Simulation summary

The reaction O-[C3H9Si]* + HfCp(OMe)3 → O-Hf(C5H5)(OMe)2* + [C3H9Si]OMe (HfCp(OMe)3 = (cyclopentadienyl)trimethoxohafnium) at a full inhibitor layer of (dimethylamino)trimethylsilane (bound by SiMe3(NMe2) + H* → SiC3H9* + C2H7N; 2.8 per nm²) on amorphous SiO2 with 4.1 OH per nm² (1.45 nm² cell) was studied in ωB97M-V//r2SCAN+rVV10 (remark: not checked against measurements; one patch of a glass that a learned potential made; the slab has a lower form), where its ΔE‡ relative to the separated reactants equals 0.48 eV, its activation barrier from the adsorbed state equals 1.32 eV, its ΔE_rxn (separated reactants → adsorbed products) equals -0.58 eV and its overall energy change of reaction from isolated reactants to isolated products equals -0.11 eV. Within rev-vdW-DF2//r2SCAN+rVV10, the reaction CoCp(CO)2 → C7H4CoO2* + H* (by C-H scission; CoCp(CO)2 = dicarbonyl(cyclopentadienyl)cobalt) at a full inhibitor layer of (dimethylamino)trimethylsilane (bound by SiMe3(NMe2) → SiC5H14N* + ½ H2; 1.9 per nm²) on bare Ru(0001) (1.57 nm² cell) (remark: not checked against measurements; the inhibitors move aside, over an unknown barrier; the top may be a constrained point on the way into the layer) is found to have a ΔE‡ relative to the separated reactants of 0.69 eV and a transition-state destabilization by the inhibitor (positive if raised), inhibited minus uninhibited surface at their respective best sites of 3.41 eV. The reaction MoO2Br2 → MoOBr2* + O* on bare TiSi2 (C54) (001) (simulation cell cross-section 1.57 nm²) was studied in optB88-vdW//r2SCAN+rVV10 (remark: r2SCAN+rVV10 missed its lab check on barriers; a higher saddle may lie on the way; other bonds change too; the slab has a lower form), where its ΔE‡ relative to the separated reactants equals -5.17 eV. The reaction SiMe2(NMe2)2 → C6H17N2Si* + H* (by C-H scission; SiMe2(NMe2)2 = bis(dimethylamino)dimethylsilane) on bare Mo(110) surface (simulation cell cross-section 1.12 nm²) was studied in RPBE//r2SCAN+rVV10 (remark: r2SCAN+rVV10 missed its lab check on barriers), where its ΔE‡ relative to the separated reactants equals 1.06 eV. The reaction [C5H7O2]* + HfCpCl3 → Cl* + [C5H7O2]Hf(C5H5)Cl2* (HfCpCl3 = trichloro(cyclopentadienyl)hafnium) at a full inhibitor layer of acetylacetone (enol) (bound by Hacac → C5H7O2* + ½ H2; 2.7 per nm²) on bare W(110) (1.48 nm² cell) was studied in r2SCAN+rVV10 (remark: not checked against measurements; from a constrained structure, not a true saddle), where its ΔE‡ relative to the separated reactants equals 1.28 eV and its activation barrier from the adsorbed state equals 1.85 eV. The reaction CoCp2 → C10H9Co* + H* (by C-H scission; CoCp2 = bis(cyclopentadienyl)cobalt) at a full inhibitor layer of acetic acid (bound by AcOH → C2H3O2* + ½ H2; 6.7 per nm²), less one molecule per cell, on bare Cu(111) surface (simulation cell cross-section 1.48 nm²) was studied in rev-vdW-DF2//r2SCAN+rVV10 (remark: not checked against measurements; the inhibitors move aside, over an unknown barrier), where its ΔE‡ relative to the separated reactants equals 1.40 eV, its activation barrier from the adsorbed state equals 2.10 eV, its transition-state destabilization by the inhibitor (positive if raised), inhibited minus uninhibited surface at their respective best sites equals 1.40 eV and its ΔE_rxn (separated reactants → adsorbed products) equals 0.87 eV. The reaction O-H* + B2H6 → O-B2H5* + H2 on a-Al2O3 (7.2 OH/nm²) (simulation cell cross-section 1.11 nm²) was studied in optB88-vdW//r2SCAN+rVV10 (remark: r2SCAN+rVV10 missed its lab check on barriers; a higher saddle may lie on the way; one patch of a glass that a learned potential made; other bonds change too; the slab has a lower form), where its ΔE‡ relative to the separated reactants equals 0.18 eV. Within r2SCAN+rVV10, the reaction Hf(NEtMe)4 → HfC12H32N4(H)* (in which the surface's O-H bond parts, with what it took from the surface in brackets; Hf(NEtMe)4 = tetrakis(ethylmethylamido)hafnium) at a full inhibitor layer of (dimethylamino)trimethylsilane (bound by SiMe3(NMe2) + H* → SiC3H9* + C2H7N; 2.5 per nm²), less one molecule per cell, on a-HfO2 (6.7 OH/nm²) (simulation cell cross-section 1.19 nm²) (remark: not checked against measurements; one patch of a glass that a learned potential made) is found to have a ΔE‡ relative to the separated reactants of -0.47 eV and a transition-state destabilization by the inhibitor (positive if raised), inhibited minus uninhibited surface at their respective best sites of 1.14 eV. Within rev-vdW-DF2//r2SCAN+rVV10, the reaction MoO2Cl2 → MoO2Cl* + Cl* at a full inhibitor layer of acetic acid (bound by AcOH + OH* → C2H3O2* + H2O; 5.7 per nm²) on wurtzite-type CoO(0001) surface with a bridging OH coverage of 5.7 nm⁻² (model of the native oxide of Co) (simulation cell cross-section 1.40 nm²) (remark: not checked against measurements; from a constrained structure, not a true saddle; this method nearly closes the oxide's gap) is found to have a ΔE‡ relative to the separated reactants of 1.20 eV and a transition-state destabilization by the inhibitor (positive if raised), inhibited minus uninhibited surface at their respective best sites of 3.27 eV. Within rev-vdW-DF2 on r2SCAN+rVV10 geometries, the reaction Si-N + HF → Si-F + H-N of one molecule with one Si-N bond in a-SiBCN (8 at.% H, Si28B24N54C8H10 supercell) (representative scissile bond of 1.78 Å, attacked Si center 4-fold coordinated by N, departing N 3-fold by Si, angled 111° and 122° from that bond) (remark: barely checked against measurements; the glass is a bond-switching model; this glass's gap and easiest reactions may be those of defects; probably about 0.2 eV too low, to judge by coupled cluster on molecules) is found to have a transition state energy E_TS (referenced to the free gas and pristine glass) of 0.96 eV and a reaction barrier measured from the molecule's most stable state beside the bond of 1.34 eV. Within r2SCAN+rVV10, the reaction N-[C4H8O]* + Hf(OtBu)4 → N-Hf(OtBu)3* + [C4H8O]OtBu* (Hf(OtBu)4 = tetrakis(tert-butoxo)hafnium) at a full inhibitor layer of butanal (bound by butanal → C4H8O*; 0.9 per nm²) on a-Si3N4 slab terminated by NH2 (4.3 nm⁻²) and NH (4.3 nm⁻²) (simulation cell cross-section 1.16 nm²) (remark: not checked against measurements; a higher saddle may lie on the way; an unconfirmed saddle; its edge-sharing tetrahedra may be unusually reactive; one patch of a glass that a learned potential made; the slab has a lower form) is found to have a ΔE‡ relative to the separated reactants of 1.23 eV. Within rev-vdW-DF2 on r2SCAN+rVV10 geometries, the reaction Si-O + HBr → Si-Br + H-O of one molecule with one Si-O bond in organosilicate glass (SiCOH) with one methyl group to each Si (modelled as Si22C22O33H66) (at one 1.65 Å bond picked for a low product, with the attacked Si bonded to 3 O and 1 C, and the leaving O to 2 Si at an angle of 128° to the bond) (remark: barely checked against measurements; the glass is a bond-switching model; probably about 0.2 eV too low, to judge by coupled cluster on molecules) is found to have a transition state energy E_TS (referenced to the free gas and pristine glass) of 1.04 eV and a reaction barrier measured from the molecule's most stable state beside the bond of 1.16 eV. Within optB88-vdW//r2SCAN+rVV10, the reaction MoOF5* + H2 → MoHOF4* + HF on amorphous TiO2 with 4.1 OH per nm², carrying the product of O-H* + MoF6 → O-MoF5* + HF (with that O pulled off the surface in the product's settled form) (simulation cell cross-section 1.46 nm²) (remark: not checked against measurements; one patch of a glass that a learned potential made; the precursor's own reaction is doubtful; the reference surface relaxed to a lower form; the surface rearranged as it relaxed) is found to have a ΔE‡ relative to the separated reactants of 1.49 eV, a ΔE_rxn (separated reactants → adsorbed products) of 1.09 eV, an overall energy change of reaction from isolated reactants to isolated products of 1.54 eV, a net reaction energy with reactants and products at infinite separation and the surface annealed of 1.41 eV and a by-product desorption energy of 0.45 eV. The reaction Si-O + NH3 → Si-NH2 + H-O of one molecule with one Si-O bond in amorphous silicon oxycarbide with 9% C and no H (modelled as Si42C10O64) (lowest found in a search over such bonds) was studied in r2SCAN on r2SCAN+rVV10 geometries (remark: barely checked against measurements; the glass is a bond-switching model; probably about 0.2 eV too low, to judge by coupled cluster on molecules), where its transition state energy E_TS (referenced to the free gas and pristine glass) equals -0.21 eV. The etch step *Al + *OH + HF(g) → *Al-F + H2O(g) (HF turning OH into H2O) on AlN(0001), with OH on three in four of the top Al atoms and H2O on the rest (1.00 nm² cell) was studied in RPBE//r2SCAN+rVV10 (remark: not checked against measurements; the polar slab has an unscreened field; the surface is metastable, as it has a lower form), where its saddle-point energy relative to the separated reactants equals 0.27 eV and its barrier for the reverse step, starting from the adsorbed products equals 0.28 eV. Within PBE0-D3(BJ) on r2SCAN+rVV10 geometries, the reaction Si-O + HF → Si-F + H-O of one molecule with one Si-O bond in BPSG dielectric containing three boron and two phosphorus atoms per 14 silicon atoms (represented by Si28B6P4O75) (representative scissile bond of 1.62 Å, attacked Si center 4-fold coordinated by O, departing O 2-fold by Si with a bond angle of 143°) (remark: barely checked against measurements; the glass is a bond-switching model; probably about 0.2 eV too low, to judge by coupled cluster on molecules; the highest of 2 saddles) is found to have a transition state energy E_TS (referenced to the free gas and pristine glass) of 1.09 eV and a reaction barrier measured from the molecule's most stable state beside the bond of 1.26 eV. Within rev-vdW-DF2//r2SCAN+rVV10, the reaction [C6H7N]* + Ru(tmm)(CO)3 → [C6H7N]Ru(tmm)(CO)2* + CO (Ru(tmm)(CO)3 = tricarbonyl(trimethylenemethane)ruthenium) at a full inhibitor layer of aniline (bound by aniline → aniline*; 1.8 per nm²) on bare Pt(111) surface (simulation cell cross-section 1.67 nm²) (remark: not checked against measurements; a spectator ligand has slipped on or left its metal; an unconfirmed saddle) is found to have a ΔE‡ relative to the separated reactants of 0.01 eV and an activation barrier from the adsorbed state of 0.58 eV. The reaction HfCl4 → HfCl3* + Cl* at a full inhibitor layer of butanethiol (bound by BuSH → C4H9S* + ½ H2; 5.6 per nm²) on clean TiN(100) surface (simulation cell cross-section 1.78 nm²) was studied in rev-vdW-DF2//r2SCAN+rVV10 (remark: not checked against measurements; from a constrained structure, not a true saddle; the inhibitors move aside, over an unknown barrier; the reference layer relaxed to a lower form; the top may be a constrained point on the way into the layer), where its ΔE‡ relative to the separated reactants equals 2.37 eV, its activation barrier from the adsorbed state equals 2.66 eV and its transition-state destabilization by the inhibitor (positive if raised), inhibited minus uninhibited surface at their respective best sites equals 4.04 eV. The reaction Si-F + HCl → Si-Cl + HF of one molecule with one Si-F bond in fluorinated silicate glass (SiOF) containing 7 at.% F (Si36F8O68 cell) (for one reaction site picked to give a low-energy product, where F bonded to 1 Si is displaced from Si bonded to 1 F and 3 O, breaking a 1.58 Å bond) was studied in r2SCAN on r2SCAN+rVV10 geometries (remark: barely checked against measurements; the glass is a bond-switching model; probably about 0.2 eV too low, to judge by coupled cluster on molecules), where its transition state energy E_TS (referenced to the free gas and pristine glass) equals 1.73 eV and its reaction barrier measured from the molecule's most stable state beside the bond equals 1.91 eV.